Calculated properties

r2SCAN run on VCrIr10 (Imm2) finished: density = 20.12 g/cm³, mean distance to the nearest neighbour = 2.667 Å, lattice constant a = 8.178 Å, lattice constant b = 8.656 Å, lattice constant c = 4.723 Å, mean distance from the Cr site to its 12 nearest neighbours = 2.694 Å
r2SCAN run on In3Rh2Ru (#139), 67% unlike-species pairs, I4/mmm ordering finished: density = 10.94 g/cm³, mean distance to the nearest neighbour = 2.768 Å, lattice constant a = 4.532 Å, lattice constant c = 19.25 Å